DFT results

r2SCAN molecular dynamics run on fluorinated bixbyite In2O3(111), with 10.1 F per nm², recoil ejection of O from the surface, kick along the outward normal to the O atom, which has 3 O-In bonds to the surface and lies 1.27 Å below the highest atom, 1.78 nm² cell at 0 K, one trajectory after a recoil of 7.199 eV finished: upward displacement of the O atom at 5.89 fs = 0.54 Å, upward displacement of the O atom at 12.62 fs = 1.07 Å, upward displacement of the O atom at 19.97 fs = 1.50 Å, upward displacement of the O atom at 32.21 fs = 2.02 Å, upward displacement of the O atom at 47.99 fs = 2.51 Å, upward displacement of the O atom at 68.99 fs = 3.01 Å